We ran PBEsol on MgLaNi₂As₂ in P3̄m1 and found that its bulk elastic modulus is 112 GPa. We ran SevenNet-l3i5 (machine-learned potential) on Cu₃AgZn₂Si₂Te₈ in C2 and found that its bulk elastic modulus is 45 GPa. When SrCaPtLi in Cm is calculated with PET-OMat-S (machine-learned potential), the bulk elastic modulus is 21 GPa. When Sc₃HfO in Cm is calculated with r²SCAN, the bulk elastic modulus is 93 GPa. When ordered MoAs₀.₂₅P₁.₇₅ in P1 is calculated with PET-OMat-S (machine-learned potential), the bulk elastic modulus is 165 GPa. We ran PET-OMat-S (machine-learned potential) on MoMn₂Al in P4/mmm and found that its bulk elastic modulus is 204 GPa. We ran MACE-MPA-0 (machine-learned potential) on Hf₂ZrTiN₂ in Amm2 and found that its bulk elastic modulus is 199 GPa. When PtIBrCl in C2 is calculated with PET-OMat-S+D3(BJ) (machine-learned potential), the bulk elastic modulus is 19 GPa. When SrCaAg₂As₂ in P3̄m1 is calculated with PBEsol, the bulk elastic modulus is 59 GPa. When Ca₂La₂Pd₂CuAg in Cm is calculated with r²SCAN, the bulk elastic modulus is 53 GPa. When TaMo₆ in R3̄m is calculated with EAM (force field), the bulk elastic modulus is 258 GPa. We ran PET-OMAD-S (machine-learned potential) on La₄Au₂Ag₃ in P3̄m1 and found that its bulk elastic modulus is 65 GPa. When Zr8Au in I4/mmm is calculated with PBEsol, the bulk elastic modulus is 105 GPa. When NbMo3WAl in Cm is calculated with PET-OMat-S (machine-learned potential), the bulk elastic modulus is 207 GPa. We ran PET-MAD-S 1.6 (machine-learned potential) on Y2Pd3Pt3Si in P1 and found that its bulk elastic modulus is 147 GPa. We ran PBEsol on HfZr₃W₄Ag₄ in I4mm and found that its bulk elastic modulus is 170 GPa. When Ga4Al4AsSb7 in Cm is calculated with PET-MAD-S 1.6 (machine-learned potential), the bulk elastic modulus is 52 GPa. When CaNiCu4 in P-6m2 is calculated with HSE06, the bulk elastic modulus is 93 GPa. When TiNiCuAl in F4̄3m is calculated with PET-OMat-S (machine-learned potential), the bulk elastic modulus is 147 GPa. We ran PBEsol on VMo₄ in R3̄m and found that its bulk elastic modulus is 266 GPa. We ran PBEsol on chalcopyrite ZnGeAs2 in I-42d and found that its bulk elastic modulus is 68 GPa. We ran PET-MAD-S 1.6 (machine-learned potential) on La₂Cu₃Si in P6₃/mmc and found that its bulk elastic modulus is 76 GPa. We ran PBEsol on SrPd₄Ag in F4̄3m and found that its bulk elastic modulus is 120 GPa. When KNaCa₂Br₆ in R3 is calculated with PBEsol, the bulk elastic modulus is 22 GPa. We ran PET-OMAD-S (machine-learned potential) on SrAuSbSe₃ in P2₁/m and found that its bulk elastic modulus is 45 GPa. We ran PBEsol on RbKCdSn in Amm2 and found that its bulk elastic modulus is 14 GPa. We ran r²SCAN on NaLiB₂C₂ in Pmm2 and found that its bulk elastic modulus is 150 GPa. When Hf₄Zr₂S₃ in P1̄ is calculated with r²SCAN, the bulk elastic modulus is 135 GPa. When NiSnBi in R3̄m is calculated with SevenNet-l3i5 (machine-learned potential), the bulk elastic modulus is 38 GPa. When La₄PtSeTeS in Imma is calculated with PET-MAD-S 1.6 (machine-learned potential), the bulk elastic modulus is 64 GPa. When CoPd₄Ni₃ in P3m1 is calculated with PBEsol, the bulk elastic modulus is 211 GPa. We ran PET-OMAD-S (machine-learned potential) on Y2IrGe in P21/m and found that its bulk elastic modulus is 93 GPa.